compound  space group  system  theory  energy relative to the unstrained cell [meV/atom]  uniaxial stress, positive in tension [GPa]
ordered MoS0.25Se1.75  Cm  -1.6% [010] uniaxial strain  PET-OMat-S+D3(BJ) (machine-learned potential)  2.572  -2.718